Simulation summary

Compound, Symmetry, System, Method, Remark, Result
Si, -, "B_Si–Mn_i complex, charge 0, spin 2, about Cs symmetry, nucleus: Si with 4 Si at 2.35 to 2.46 Å and 1 Mn at 2.46 Å, 2.46 Å from the atom with the most spin, mean of 2 alike", DFT-HSE06, -, local spin population from Voronoi analysis 0.057 electrons; Ns↑ − Ns↓ in the atom's PAW sphere -0.002 electrons; integrated p spin density inside the atomic PAW sphere 0.019 electrons; integrated d spin density inside the atomic PAW sphere 0.002 electrons
4H-SiC, #186, "B_C, 4H polytype, charge +1, spin 1, on the quasi-cubic site of C, about Cs symmetry, nucleus: Si with 3 C at 1.88 to 1.89 Å and 1 B at 1.93 Å, 1.93 Å from the atom with the most spin", DD-PBE0 on HSE06 geometries, the ground state is unsure, local spin population from Voronoi analysis 0.004 electrons